Simulation summary

homogeneous gas reaction in which Ni(PF3)3 oxidatively adds SiH2Cl2 to afford NiH(SiHCl2)(PF3)3
functional: collision-limit rate theory on ωB97M-V//ωB97X-D3(BJ)
remark: this method missed its lab check on rates; no saddle was found, and the real rate may be far lower; may be far slower at low pressure; the bond is only partly broken in the product
log10 of an upper limit on the reaction probability per collision at 300 °C in the high-pressure limit: -0.3
log10 of an upper limit on the reaction probability per collision at 400 °C in the high-pressure limit: -0.9

amorphous Ga-Zn oxide (Ga:Zn = 5:1), O atom (bonded to 2 Ga and 1 Zn; 2.08 Å from the defect) at interstitial H (charge +1; as a hydroxyl; nearest metals Ga at 2.5 Å, Ga at 2.5 Å, Zn at 2.6 Å, Zn at 2.9 Å and Ga at 3.1 Å)
functional: HSE06 on r2SCAN geometries
remark: such values missed their lab check; a learned potential made the glass
NQCC C_Q for ¹⁷O: 5.33 MHz

lutetium-doped Hf0.5Zr0.5O2 in the polar Pca2_1 phase, Lu on 12.5% of cation sites with compensating V_O on 3.12% of O sites, fully relaxed, one Hf14Zr14Lu4O62 special quasirandom structure (SQS), single-domain, x_1 along the long axis and x_3 along P, with P referenced to fluorite
functional: PBEsol
remark: not checked against measurements
piezoelectric modulus e31: 0.27 C/m2
piezoelectric modulus e32: -0.99 C/m2
piezoelectric modulus e15: 0.24 C/m2
piezoelectric modulus e24: 0.79 C/m2

elementary step 1,3-cyclohexadiene* → cyclo[CH2CHCHCHCHCH]* + H* over Ru(10-15), chd: 1,3-cyclohexadiene
functional: RPBE//rev-vdW-DF2
barrier height from the adsorbed reactant to the transition state: 0.35 eV
apparent activation energy relative to the gas-phase reactant: -1.25 eV

quartz (SiO2) in P3_221, no. 154, Cu–N complex (Cu_i–N_O), charge +1, spin 1/2, about C1 symmetry, nucleus: Cu with 1 N at 1.82 Å and 3 O at 1.93 to 2.31 Å, part of the defect and with the most spin
functional: PBEsol on HSE06 geometries
remark: not checked against measurements
copper-63 quadrupolar coupling constant: -45.4 MHz

Zr(NMe2)4 adsorbed on bare Si0.5Ge0.5(100), with buckled dimers (p(2×2)), molecularly adsorbed at 0.82 per nm²
functional: r2SCAN+rVV10
remark: one random arrangement of the alloy
deformation energy of the surface: 0.81 eV
deformation energy of the adsorbate: 2.81 eV
adsorbate-surface interaction energy relative to the deformed fragments: -7.86 eV
nonlocal vdW term of the adsorption energy: -0.88 eV

WF2Cl4 → WF2Cl3 + Cl (gas phase)
functional: PBE0-D3(BJ)//ωB97X-D3(BJ)
remark: not checked against measurements
0 K bond dissociation energy: 2.45 eV

HNMe2 adsorbed on Si(100)-(2×1), with one Cl on each dimer atom, molecularly adsorbed at 0.85 per nm²
functional: CCSD(T)-corrected RPA+rSE//r2SCAN+rVV10
remark: not checked against measurements
Ead (negative values indicate attraction to the surface): -0.28 eV

amorphous InGaZnO4, O atom (bonded to 2 In and 2 Zn; 3.95 Å from the defect) at interstitial H (charge -1; as a hydroxyl; nearest metals Zn at 2.3 Å, Ga at 2.3 Å, In at 2.6 Å, Ga at 2.7 Å and Ga at 3.2 Å)
functional: r2SCAN
remark: not checked against measurements; a learned potential made the glass; it may ionize in a larger cell; metals trap two of the electrons, and in HSE06 such forms are almost never as stable as charge +1; includes a lasting rearrangement of the glass; without the cell's charged background, about 0.2 eV higher per unit of positive charge; with the core hole its sign may differ
O 1s XPS binding energy shift (initial-state approximation) referenced to the mean of all O sites in the defect-free film: -0.33 eV
initial-state oxygen 1s core-electron binding energy minus that of the same atom without the defect: -0.23 eV

neutral Se atom interacting with a neutral Ag atom in vacuum, lowest-lying state found, measured from the free-atom dissociation limit
functional: scalar-relativistic r2SCAN
remark: not checked against measurements
pair potential V(r) at r = 0.7 Å: 762.7 eV
pair potential V(r) at r = 0.8 Å: 470.6 eV
pair potential V(r) at r = 0.9 Å: 290.7 eV
pair potential V(r) at r = 1 Å: 178.0 eV
pair potential V(r) at r = 1.1 Å: 109.8 eV
pair potential V(r) at r = 1.2 Å: 68.30 eV

Co in P6_3/mmc, no. 194, decohesion at a (0001) layer of beryllium atoms substituting for cobalt, Be coverage 4.78 atoms nm⁻² or 1 per 4 primitive 1×1 cells, no net cell charge, cleavage through a 1.98 Å interlayer gap
functional: RPBE on rescaled PBEsol geometries
remark: the same calculation in PBEsol missed its lab check
change in relaxed work of separation per Be atom (bulk-to-surface segregation energy, negative if embrittling): -0.08 eV
relative change in relaxed cleavage energy compared with the pristine crystal: -1.5 %

Si2N2O with an amorphous structure, reaction Si-N + HF → Si-F + H-N of one molecule with one Si-N bond, unreacted host alone, one representative scissile bond (1.75 Å), target Si centre bound to 4 N, leaving-group N bound to 3 Si at 109° and 121° to the scissile bond
functional: r2SCAN+rVV10
remark: a learned potential made the glass
net atomic charge on the attacked Si (Bader): 3.07 e
q_Bader(leaving N): -2.27 e

the gas-phase dissociative electron attachment e⁻ + FeOCl2 → FeOCl⁻ + Cl
functional: B2GP-PLYP-D3(BJ)//ωB97X-D3(BJ)
remark: not checked against measurements; spin-contaminated
thermochemical reaction threshold ΔE(0 K): -1.15 eV

CO/θ-TaN(0001) with a full monolayer of NH on the next-layer N positions, molecularly adsorbed at 1.12 per nm²
functional: rev-vdW-DF2
remark: an idealized termination; a bond of the surface opens
shortest C_ads–N_surf bond distance: 1.23 angstrom

amorphous In-Ga-Zn-O (In:Ga:Zn = 3:1:2), In atom (neighbours O at 2.13, 2.13, 2.20 and 2.33 Å; nearest metal Zn at 3.07 Å; 2.05 Å from the defect) with the most spin in its sphere at an O vacancy (charge +1; the missing O was bonded to 3 In; nearest metals In at 2.1 Å, In at 2.3 Å, In at 3.0 Å, Zn at 3.4 Å and Zn at 3.4 Å)
functional: r2SCAN
remark: not checked against measurements; a learned potential made the glass; it may ionize in a larger cell; this method's Ga and In couplings were 30 to 70% too small in two measured radicals; the isotropic part lacks core polarization; this form is never the stable one in HSE06
isotropic hyperfine interaction with the indium-115 nucleus: 4277 MHz
¹¹⁵In A-tensor principal value (smallest by absolute value): 4197 MHz
principal value of A(¹¹⁵In) with the second-largest magnitude: 4201 MHz
¹¹⁵In hyperfine coupling tensor principal component (largest in magnitude): 4432 MHz

baddeleyite (ZrO2), H–vacancy complex (H_i–Va_O), charge +1, on the O site with 3 Zr at 2.05 to 2.16 Å, atom: Zr with 6 O at 2.04 to 2.19 Å and 1 H at 2.18 Å, 2.1 Å from the defect
functional: r2SCAN
remark: the H fills the vacancy
ground-state Bader charge of Zr: 2.62 e
defect-induced change in the Bader charge on zirconium: -0.04 e